Ne hopping along Si⁰-Si²⁺-O at a Si(110)/SiO2 interface, model C (entry 10: Si-Si 2.40 Å, Si-O-Si 135°)
functional: PET-MAD (a learned potential)
E_f (relative to the atom in c-Si): -2.66 eV
migration barrier: 0.0128 eV

2-fold supercell of the (101̄2) ruthenium grain boundary with sulfur occupying interstice 2
functional: r²SCAN
per-defect segregation energy: -1.34 eV
grain boundary energy: 0.375 J m⁻²
excess volume per unit area: 0.469 Å
specific grain boundary resistance: 0.5637 fΩ m²

S in a void of the film (site 1, with 2 Ti and 4 Si as neighbours) at a contact of amorphous Ti0.50Si0.50 on Si, wide sample 3
functional: PET-MAD (a learned potential, unrelaxed)
impurity segregation energy from the bulk: 0.277 eV

phosphorus incorporated interstitially in an amorphous Ti₀.₅₀(Si,Ge)0.50 film contacting Si₀.₅Ge₀.₅ (site 1 of sample 14, with 1 titanium, 2 germanium and 4 silicon neighbors)
functional: a tunnelling model on r²SCAN (our DFT code, on VASP's structure)
log₁₀ of the contact resistance-area product in Ω·cm²: -9.01